## α-cristobalite SiO2(101) with 4.9 NH2 per nm², reaction N-H* + SiMe3(NMe2) → N-SiMe3* + HNMe2 (SiMe3(NMe2) = (dimethylamino)trimethylsilane), 1.63 nm² cell
ωB97M-V//r²SCAN+rVV10 results
remark: not checked against measurements; the slab has a lower form; the surface is metastable, as it has a lower form
ΔE_r for forming the adsorbed products from the non-interacting reactants: -0.89 eV
ΔE_rxn (separated reactants → separated products): -0.45 eV
energy of desorption of the volatile product: 0.43 eV

## cubic diamond (C), point defect O_i, charge state 0, C2 symmetry
HSE06 at r²SCAN's lattice results
average O–C bond length over 2 bonds to the defect O: 1.264 Å

## zinc-blende InP (F-43m, no. 216), point defect Pb_In, q = +1, defect density 1×10²⁰ cm⁻³, without phonon-carrier scattering
HSE06 (partly with r²SCAN force constants) + T-matrix and Boltzmann transport results
remark: the same calculation in r2SCAN missed its lab check on dopants that give free carriers
κ_lat at 300 K with the defects modeled as pure mass disorder: 32.0 W m⁻¹ K⁻¹

## Mo(CO)5(ads) → Mo(CO)4(ads) + CO(ads) on Mo(110)
harmonic transition-state theory on rev-vdW-DF2 results
remark: this method missed its lab check on barriers; the barrier may be too low, as DFT didn't follow the whole path
log10(k_1/s⁻¹), forward step, T = 200 °C: 10.2
log10(k_1/s⁻¹), forward step, T = 300 °C: 10.6
log10(k_1/s⁻¹), forward step, T = 400 °C: 10.9
log10 of the site-normalized backward rate constant in s⁻¹ at unit coverages, 300 °C: 6.6

## amorphous InGaZnO4, metal with a share of the trapped electrons at an O vacancy holding one H (charge -1; with two electrons trapped on metals)
LAK on r²SCAN geometries results
remark: such values missed their lab check; a learned potential made the glass; some sites may ionize in a larger cell; some sites include a lasting rearrangement of the glass; most sites are probably less stable than at charge +1
site-averaged magnitude of the ⁶⁷Zn NMR quadrupolar coupling C_Q (19 such Zn sites): 22.3 MHz
minimum magnitude of the ⁶⁷Zn quadrupolar coupling constant C_Q over 19 sites where that atom is Zn: 9.7 MHz
maximum magnitude of the ⁶⁷Zn quadrupolar coupling constant C_Q over 19 sites where that atom is Zn: 49.1 MHz
⁶⁷Zn C_Q magnitude std. dev. (1σ, 19 Zn sites): 10.4 MHz
size of the quadrupole coupling C_Q of ⁶⁷Zn (mean over the 3 sites where it's bonded to 2 O and 1 H): 30.3 MHz
size of the quadrupole coupling C_Q of ⁶⁷Zn (mean over the 12 sites where it's bonded to 3 O): 20.6 MHz

## NbN/Zn0.67Mg0.33O/NbN stack in short circuit ((0001)-oriented wurtzite film, Nb-terminated (111) electrodes), 8 cation planes thick, ordered alloy with zigzag chains of the rarer cation, rock-salt NbN strained to fit the film, single domain, at the interface that the polarization points toward
r²SCAN+rVV10 results
remark: not checked against measurements; an interface reacted; the film reconstructed here
number of contacts per unit area between film O and electrode Nb atoms: 14.7 per nm²
length of the shortest contact between oxygen in the film and niobium in the electrode: 2.08 Å
average O–Nb contact length (O in the film, Nb in the electrode): 2.17 Å
number of contacts per unit area between film Zn and electrode Nb atoms: 22.0 per nm²
length of the shortest contact between zinc in the film and niobium in the electrode: 2.74 Å
average Zn–Nb contact length (Zn in the film, Nb in the electrode): 2.87 Å

## single Mo adatom on a 1-ML pseudomorphic Ti overlayer on Ta(110)
RPBE results
remark: not checked against measurements; the added element's arrangement is assumed
minimum activation energy for surface diffusion by hopping: 0.382 eV
surface exchange barrier: 0.822 eV

## wurtzite GaN with Zn on 4.17% of the cation sites and Si on 4.17% of the cation sites, stress-free, one quasi-random Ga44Zn2Si2N48 cell, single domain
HSE06 results
remark: not checked against measurements
elastic tensor component C11: 366 GPa
elastic tensor component C12: 133 GPa
elastic tensor component C13: 97 GPa
elastic tensor component C33: 401 GPa
elastic tensor component C44: 100 GPa